| Formula | Space group | System | Method | Relative weight of four-phonon processes in the scattering of heat-conducting phonons at 300 K (r2SCAN Boltzmann transport) [%] | Phonon mean free path at 50% cumulative lattice thermal conductivity at 300 K (BTE, r2SCAN) [nm] |
|---|---|---|---|---|---|
| anatase TiO2 | I41/amd | temperature: 300 | r2SCAN | 13 | 25.3 |
| CdCl2 | Pnnm, #58 | temperature: 300 | r2SCAN+rVV10 | 14 | 10.1 |